DFT results

Formula, Symmetry, Functional, Remark, Mixing enthalpy with respect to C2/m Zr6B3N2 and C2/m Hf6B3N2 [meV atom⁻¹]
Hf3Zr3B3N2, Cm, HSE06, doubtful: it includes the strain energy of another functional's geometry, 2.440